First-principles data

1. bare (001) surface of C54-TiSi2, surface Ti atom (bonded to H and 7 Si, and to C and Al of the adsorbate; 0.1 Å above the adsorbate-free surface's top heavy atom) beside intact adsorbed AlMe2Cl, coverage = 0.64/nm2: PBEsol ΔSCF on r2SCAN+rVV10 geometries (remark: its lab check passed, but had no case like this; the thin slab distorts; the surface is metastable, as it has a lower form; its calibration, in a metal, may not carry over; at best metastable, as a reacted form is lower) Ti 2p3/2 BE (vs. EF, one-point calibration to experiment) 454.02 eV
2. hydroxylated (001) face of anatase-phase TiO2 bearing 4.7 terminal OH groups per square nanometer, surface Ti atom (bonded to 6 O; 1.4 Å below the adsorbate-free surface's top heavy atom) beside the adsorbed product of the step O-Ti(OiPr)3* + H2O → O-Ti(OH)(OiPr)2* + iPrOH (earlier: Ti(OiPr)4 binds at O-H and loses OiPr as iPrOH), coverage = 0.78/nm2: HSE06 ΔSCF on r2SCAN+rVV10 geometries (remark: its lab check passed, but had no case like this; the real surface's full reconstruction is left out; its calibration, in a metal, may not carry over; the product may have lower forms; less sure for a transition metal in a compound) Ti 2p3/2 core-electron binding energy (CEBE) from the adsorbate-free substrate's vacuum level on a scale anchored to one measured line 463.43 eV
3. TiN(001)/m-HfO2(010)/TiN(001) (+7.5 O/nm²), Ti atom (bonded to 5 N at 1.91 to 2.09 Å; 2.1 Å from the defect's centre; 0.4 Å into the electrode from the electrode's outer plane) at an O vacancy (1.6 Å into the monoclinic HfO2(010) from the electrode's outer plane) in a stack: LAK ΔSCF on r2SCAN geometries (remark: atoms' shifts narrowly missed their lab check; one small model of the interface; a lower structure may be missing) Ti 2p3/2 BE (vs. EF, calibrated to one measured line) 455.27 eV, Ti 2p core-level shift relative to the mean binding energy inside the defect-free electrode 0.24 eV
4. clean TiN(100), surface Ti atom (bonded to 5 N, and to Cl of the adsorbate; level with the adsorbate-free surface's top heavy atom; one of 2 alike) beside intact adsorbed MoO2Cl2, coverage = 0.86/nm2: RPBE ΔSCF on r2SCAN+rVV10 geometries (remark: its lab check passed, but had no case like this; its calibration, in a metal, may not carry over) Ti 2p3/2 BE (vs. EF, one-point calibration to experiment) 455.03 eV